DFT results

[r²SCAN] ordered In0.4Al0.6As0.8P0.2 (R3m) (remark: without LO-TO splitting): highest-frequency Γ mode without LO–TO splitting = 395 1/cm
[LDA] SrCd2Bi2 (P-3m1) (remark: without LO-TO splitting): highest-frequency Γ mode without LO–TO splitting = 125 1/cm
[GGA-PBEsol] CsCl-type RhIn (Pm-3m), +1.6% biaxial strain in the (110) plane, other dimensions held (remark: without LO-TO splitting): highest-frequency Γ mode without LO–TO splitting = 171 1/cm
[rVV10] SF6 (sulphur hexafluoride) (Im-3m), at 8 GPa (remark: without LO-TO splitting): highest-frequency Γ mode without LO–TO splitting = 836 1/cm